Task: estimate the DFT (PBEsol) result for the (112̄0) ordered Ga₀.₅Al₀.₅P surface [R3m] (film thickness 3.9 Å).
Answer: electron affinity 3.85 eV

Task: estimate the DFT (PBE) result for the (100) surface of GaAl2NP2 [I-4m2] (7.3 Å film).
Answer: mean distance to the closest neighbouring atom 2.111 angstrom, separation of the film's two opposite outermost atomic planes 6.127 angstrom and smallest interatomic separation 1.876 angstrom

Q: What does PBE0@PBE give for the (010) ordered Sn₀.₅Si₀.₅O₂ surface [P2₁2₁2] (film thickness 7.4 Å)?
A: The calculated minimum direct band gap is 4.237 eV.

Task: estimate the DFT (PBEsol) result for a (100) film of lanthanum cobalt silicide (LaCoSi) (thickness: approx. 8 Å, indexing: ordered cell, substitution: Sn for outermost Si).
Answer: average DOS within approximately ±0.2 eV of the Fermi level 0.629 states/eV per atom

Task: estimate the MEAM (force field) result for the (112̄0) surface of MnFe₃ intermetallic [P6̄m2] (film thickness 3.7 Å).
Answer: surface energy 2.19 J/m2

Task: estimate the DFT (PBEsol) result for the (010) surface of palladium nickel germanide (PdNiGe₂) [P2₁/m] (film thickness 3.5 Å).
Answer: average DOS within approximately ±0.2 eV of the Fermi level 0.597 states/eV per atom

Task: estimate the DFT (PBE) result for a Pb atom occupying an Al lattice site (PbAl) in CoAl₃ intermetallic [Pm3̄m] (1 of 24 replaced) (remark: doubtful: it includes the strain energy of another functional's geometry).
Answer: substitution energy 2.94 eV

Task: estimate the DFT (PBEsol) result for the (001) surface of MnFe₂Co₂ intermetallic [Immm] (film thickness 6.1 Å) (remark: doubtful).
Answer: average DOS within approximately ±0.2 eV of the Fermi level 1.448 states/eV per atom, spin polarization near the Fermi level -47.53 % and largest atomic spin magnetic moment 1.821 μ_B

Task: estimate the DFT (PBEsol) result for ordered Al₀.₇₅Ga₀.₂₅P [P4̄3m].
Answer: mean atomic volume 20.6 A^3/atom

Task: estimate the DFT (r2SCAN) result for the (101̄1) surface of lithium hafnium nitride (Li₂HfN₂) [P3̄m1] (film thickness 10.0 Å).
Answer: electron affinity 2.05 eV

Task: estimate the DFT (PBEsol) result for the (010) surface of tantalum oxide (Ta₂O₅) [Cmmm] (film thickness 6.5 Å).
Answer: surface energy 0.78 J/m2

Q: What does PBEsol+D3 give for a sheet of Ga3SeS2 [C2/m] (2 layers)?
A: The calculated minimum direct band gap is 1.747 eV.

Task: estimate the DFT (LDA) result for V2Pt5NiSi8 [Pm].
Answer: calculated bandgap energy 0.00 eV

Task: estimate the DFT (LDA) result for the (11-20) surface of Ge2SbAuTe5 [P3m1] (6.4 Å film).
Answer: average DOS within approximately ±0.2 eV of the Fermi level 0.357 states/eV per atom

Task: estimate the DFT (PBE) result for Ta₃Si₂Ge₄ [C2] (remark: doubtful: it includes the strain energy of another functional's geometry).
Answer: energy of mixing ΔE_mix (reference states: TaSi₂ and TaGe₂, both in space group P6222) 21.58 meV atom⁻¹

Task: estimate the DFT (LDA) result for neutral interstitial Cu (Cuᵢ) in Sr₂H₃I [P3̄m1] (24-atom cell, μi = μi(pure element)) (remark: doubtful: it includes the strain energy of another functional's geometry).
Answer: ΔEf 2.04 eV

Q: What does r2SCAN+rVV10 give for the (010) surface of V₃Ga intermetallic [Cmmm] (film thickness 8.3 Å)?
A: The calculated bandgap energy is 0.00 eV.
In the lab, bulk V3Ga (β, Cr3Si type, Pm-3n) shows a band gap of 0 eV (a metal, no gap).

Task: estimate the WC result for the (110) surface of yttrium aluminum silicide (YAlSi) [Cmcm] (film thickness 7.4 Å).
Answer: WF 3.62 eV

Q: What does MACE-MPA-0 (machine-learned potential) give for Sr₄Ti₂TaNbO₁₂ [I4/mmm] (remark: doubtful: the cell and its end members may not have kept one structure)?
A: The energy of mixing ΔE_mix (reference states: Sr₂TiNbO₆ and Sr₂TiTaO₆, both in space group P4/mmm) is -2.086 meV atom⁻¹.

Q: What does optB88-vdW give for the (100) Si₂CN₄ surface [Aea2] (film thickness 13.8 Å)?
A: The ionization potential (IP) is 6.75 eV.

Task: estimate the PET-MAD-S 1.6 (machine-learned potential) result for the (001) surface of Ta2NbGe6 [C222] (13.5 Å film).
Answer: surface energy 1.72 J/m2

Task: estimate the DFT (PBE) result for lanthanum aluminum gallium oxide (La₂AlGaO₆) [R3̄] (remark: doubtful).
Answer: reciprocal of the direction-averaged inverse hole effective mass 1.671 m₀

Q: What does DFT (PBEsol) give for the (010) surface of lautite (CuAsS) (film thickness 7.5 Å)?
A: The surface energy is 0.51 J/m2.

Q: What does HSE06@PBE give for ordered ZnS₀.₆Se₀.₄ [C2]?
A: The calculated bandgap energy is 2.92 eV.

Task: estimate the DFT (PBE) result for the (110) surface of TiNb2CN2 [I4mm] (8.8 Å film).
Answer: mean distance to the closest neighbouring atom 2.119 angstrom, separation of the film's two opposite outermost atomic planes 6.887 angstrom and smallest interatomic separation 2.021 angstrom

Q: What does PBE+U give for calcium zirconium titanium oxide (Ca₂ZrTiO₆) [C2/m]?
A: The electron effective mass m* is 0.86 m₀.

Task: estimate the WC result for Al₃N₂P [P3m1].
Answer: average DOS within approximately ±0.4 eV of the Fermi level 0.053 states/eV per atom

Task: estimate the DFT (PBEsol) result for Ni₂Pt₂GeSi₃ [Pm].
Answer: calculated bandgap energy 0.00 eV

Task: estimate the DFT (PBEsol) result for Pd₃PtSe₄S₄ [P1̄].
Answer: calculated density 6.567 g/cm^3, mean distance to the closest neighbouring atom 2.293 angstrom, a 5.563 angstrom, unit-cell edge length b 5.690 angstrom, c-axis lattice parameter 7.660 angstrom and average bond length from Pd to its 4 closest atoms 2.398 angstrom

Q: What does DFT (r2SCAN) give for SnSi2Ge3 [Pmn21]?
A: The a is 4.059 angstrom, the unit-cell edge length b is 12.15 angstrom, the c-axis lattice parameter is 5.745 angstrom, the calculated density is 4.606 g/cm^3, the mean distance to the closest neighbouring atom is 2.422 angstrom and the average bond length from Sn to its 4 closest atoms is 2.603 angstrom.

Task: estimate the DFT (PBE) result for potassium iron selenide (KFeSe₂) [C2].
Answer: largest atomic spin magnetic moment 3.037 μ_B
In experiments on KFeSe2 (C2/c), the ordered moment is 3 μB (for Fe, moment perpendicular to chain).

Q: What does DFT (r2SCAN) give for the (110) surface of Al₂MnCu intermetallic [P4/mmm] (film thickness 4.0 Å)?
A: The average DOS within approximately ±0.2 eV of the Fermi level is 0.497 states/eV per atom, the spin polarization near the Fermi level is -56.35 % and the largest atomic spin magnetic moment is 3.510 μ_B.